First-principles data

trigonal Ca₃CdSn₂ (P-3m1) / PBEsol / electrical resistivity of a square nanowire 8 nm wide at 300 K: 64.4 μΩ-cm
hexagonal P₂PaPt₂Th (P-6m2) / PBEsol / electrical resistivity of a square nanowire 8 nm wide at 300 K: 147.5 μΩ-cm